According to r2SCAN+rVV10, the etch step (*O)2SiF2 + CHF3(g) → (*O)SiF3 + *OCHF2 (CHF3 breaking the Si-O back bond; once the site has reacted with 1 HF) on α-cristobalite SiO2(101) with a surface F concentration of 4.9 × 10¹⁴ atoms/cm² (1.63 nm² cell) has a highest occupied level of the slab (before the step, relative to vacuum) of -9.26 eV, a lowest unoccupied level of the slab (before the step, relative to vacuum) of -2.27 eV and a change in the cell's outward dipole (at the transition state, from the surface before the step) of 0.29 e Å.

At the r2SCAN+rVV10 level, the etch step (*Si)2(*SiCl)Si• + CCl4(g) → (*Si)2(*SiCl)SiCl + CCl3(g) (the dangling bond taking Cl from CCl4) on dimerized Si(100)-(2×1) with one terminal Si-Cl bond per dimer atom (1.18 nm² cell) (remark: its k-points omit Γ, so the gap may be too wide) shows a highest occupied level of the slab (before the step, relative to vacuum) of -6.07 eV, a lowest unoccupied level of the slab (before the step, relative to vacuum) of -4.94 eV, a highest occupied level of the slab (after the step, with any gaseous product gone, relative to vacuum) of -6.21 eV and a lowest unoccupied level of the slab (after the step, with any gaseous product gone, relative to vacuum) of -4.71 eV.

According to r2SCAN+rVV10, the etch step (*N)3Si(NH2) + HF(g) + NH3(g) → (*N)3SiF + NH3(g) + NH3(g) (HF replacing NH2, with NH3 as the proton's relay) on a-Si3N4 with 4.3 NH2/nm² and 4.3 NH/nm² (at the Si that starts bonded to N at 1.72, N at 1.75, N at 1.77 and N at 1.77 Å, whose 1.72 Å bond breaks, 1.16 nm² cell) (remark: its edge-sharing tetrahedra may be unusually reactive; one patch of a glass that a learned potential made; one site of one small amorphous model; the surface is metastable, as it has a lower form) has a highest occupied level of the slab (after the step, with any gaseous product gone, relative to vacuum) of -4.72 eV, a lowest unoccupied level of the slab (after the step, with any gaseous product gone, relative to vacuum) of -0.86 eV and a change in the cell's outward dipole (after the step, with any gaseous product gone, from the surface before the step) of -0.14 e Å.

According to HSE06//r2SCAN+rVV10, amorphous HfO2 with an initial OH density of 6.7 × 10¹⁴ cm⁻², after adsorbing 1.7 × 10¹⁴ HF cm⁻² (1.20 nm² cell) (remark: a rebuilt layer, which a real surface needn't reach; one patch of a glass that a learned potential made) has a highest occupied level of the slab (relative to vacuum) of -6.88 eV and a lowest unoccupied level of the slab (relative to vacuum) of -1.41 eV.